Simulation summary

Q: What does LAK with a full core hole on r2SCAN geometries give for an O atom (of a hydroxyl; neighbours In at 2.11 Å (which has 5 O), In at 2.28 Å (6 O); H at 0.994 Å; 0.99 Å from the defect) at interstitial H (charge +1; as a hydroxyl; nearest metals Zn at 2.5 Å, In at 2.6 Å, In at 2.6 Å, Zn at 2.7 Å and In at 2.8 Å) in non-crystalline In-Zn oxide of metal composition In:Zn = 2:1 (1 eV broadening, energy scale calibrated to ZnO's measured peak) (remark: not checked against measurements; a learned potential made the glass)?
A: The O K-edge σ$_{abs}$ at peak 1 of 2 is 0.64 Mb and the O K-edge absorption cross section at the 2nd of 2 peaks is 1.60 Mb.

Q: What does r2SCAN with half a core hole give for an O atom (neighbours Ga at 1.90 Å (which has 4 O), Ga at 1.91 Å (4 O), Zn at 2.11 Å (5 O), In at 2.27 Å (5 O)) in amorphous phase of InGaZnO$_4$ (270 K/ps quench) (defect-free, quenched sample 7, 1 eV broadening, energy scale calibrated to ZnO's measured peak) (remark: not checked against measurements; a learned potential made the glass)?
A: The O K-edge σ$_{abs}$ at peak 1 of 3 is 0.92 Mb, the O K-edge absorption cross section at the 2nd of 3 peaks is 1.15 Mb and the O K-edge XANES intensity at the top of peak 3 of 3 (as a cross section) is 1.33 Mb.